Calculated properties

crystal, space group, case, theory, remark, result
tetragonal Pb2TiNbO6, P4/mmm, +1% biaxial strain in the (001) plane, PBEsol+DMFT, -, maximum PM-phase persistent d-shell moment 0.171 μB; max. instantaneous d moment 1.458 μB; mass enhancement factor 1.235
rhombohedral MgZn4Se2Te3, R3m, -1% uniaxial strain along [1-100], SevenNet-l3i5 (machine-learned potential), -, "total energy per atom referenced to zero strain 0.448 meV/atom; σ (uniaxial, tension positive) -0.506 GPa"
trigonal TiP2O6F2, P-3m1, "+1.5% biaxial strain in the (0001) plane, other dimensions held", DD-RSH-CAM, -, calculated smallest direct gap 6.546 eV
CdSnS2, R-3m, -, PBEsol, -, cell volume per atom 21.7 Å3/atom
CaZnVO4, Imma, -, LDA, doubtful: it includes the strain energy of another functional's geometry, formation enthalpy -2.44 eV per atom
orthorhombic CsLi2Sb, Amm2, -, LDA, -, formation enthalpy -0.61 eV per atom
monoclinic AlSbF6, C2/m, -, PBEsol, -, formation enthalpy -2.87 eV per atom
hexagonal LuCuSi, P63mc, +1% biaxial strain in the (0001) plane, PET-OMat-S (machine-learned potential), -, lowest zone-centre optic mode frequency (negative when imaginary) 99.70 cm^-1